Calculated properties

At the r²SCAN level, tetragonal Bi$_{2}$SF$_{4}$ (space group P4$_{2}$/mnm) (remark: has imaginary modes) shows a clamped-ion dielectric permittivity ε(∞) of 7.35, a refractive index of 2.71, a n$_{max}$ − n$_{min}$ of 0.267, a normal-incidence reflectivity from ε$_{∞}$ of 0.213, an electronic dipole polarizability of 16.9 Å³ per formula unit and a max. polar LO freq. of 364 1/cm.
At the HSE06 level, LaNb7O19 (space group P321) shows a clamped-ion dielectric permittivity ε(∞) of 5.29, a refractive index of 2.30, a n$_{max}$ − n$_{min}$ of 0.037, a normal-incidence reflectivity from ε$_{∞}$ of 0.155 and an electronic dipole polarizability of 47.9 Å³ per formula unit.
At the r²SCAN+U and HSE06 level, monoclinic Y$_{2}$CoF$_{8}$ (space group C2/m) shows a clamped-ion dielectric permittivity ε(∞) of 2.31, an ionic dielectric constant of 5.98, a refractive index of 1.52, a n$_{max}$ − n$_{min}$ of 0.047, a normal-incidence reflectivity from ε$_{∞}$ of 0.043 and an electronic dipole polarizability of 10.5 Å³ per formula unit.
According to r²SCAN, Y3SbO3 (space group C2/m) has a clamped-ion dielectric permittivity ε(∞) of 7.86, an ionic dielectric constant of 16.6, a refractive index of 2.80, a n$_{max}$ − n$_{min}$ of 0.738, a normal-incidence reflectivity from ε$_{∞}$ of 0.225 and an electronic dipole polarizability of 21.5 Å³ per formula unit.